α-Al2O3 (space group R-3c), interstitial F, charge +1 by HSE06 (partly with r²SCAN force constants) + T-matrix (remark: not checked against measurements; the defect's scattering is probably a little low; a charged defect's resonance can depend on the cell's size) -> lowest resonance frequency of phonon scattering from scattering phase shifts, sharp and broad resonances alike 4.1 THz
zincblende AlAs (space group F-43m, #216), antimony-on-aluminum substitution (Sb_Al), neutral charge state by r²SCAN + T-matrix (remark: not checked against measurements) -> lowest resonance frequency of phonon scattering from scattering phase shifts, sharp and broad resonances alike 1.4 THz
3C-SiC, palladium-on-silicon substitution (Pd_Si), charge state +2 by r²SCAN + T-matrix (remark: not checked against measurements; the defect's scattering is probably a little low; a charged defect's resonance can depend on the cell's size) -> lowest resonance frequency of phonon scattering from scattering phase shifts, sharp and broad resonances alike 4.4 THz
zinc-blende InP (space group F-43m), Mg on In's site, charge -1 by HSE06 (partly with r²SCAN force constants) + T-matrix (remark: not checked against measurements; the defect's scattering is probably a little low; a charged defect's resonance can depend on the cell's size; the change in the bonds probably reaches beyond the atoms calculated) -> lowest resonance frequency of phonon scattering from scattering phase shifts, sharp and broad resonances alike 3.1 THz
wurtzite GaN (space group P63mc, #186), arsenic-on-gallium substitution (As_Ga), neutral charge state by HSE06 (partly with r²SCAN force constants) + T-matrix (remark: not checked against measurements) -> lowest resonance frequency of phonon scattering from scattering phase shifts, sharp and broad resonances alike 3.6 THz
beta-Si3N4 (space group P63/m, #176), titanium-on-silicon substitution (Ti_Si), neutral charge state by r²SCAN + T-matrix (remark: not checked against measurements; this method makes the pure crystal's conductivity far too high) -> lowest resonance frequency of phonon scattering from scattering phase shifts, sharp and broad resonances alike 5.4 THz
cubic GaAs, phosphorus-on-gallium substitution (P_Ga), charge state +2 by PBEsol (partly with r²SCAN force constants) + T-matrix (remark: not checked against measurements; the defect's scattering is probably a little low; a charged defect's resonance can depend on the cell's size) -> lowest resonance frequency of phonon scattering from scattering phase shifts, sharp and broad resonances alike 3.2 THz
diamond cubic Si, substitutional selenium (Se_Si), neutral charge state by HSE06 (partly with r²SCAN force constants) + T-matrix (remark: not checked against measurements; rough, as its electronic state depends on the k-points; the force constants are rough) -> lowest resonance frequency of phonon scattering from scattering phase shifts, sharp and broad resonances alike 3.0 THz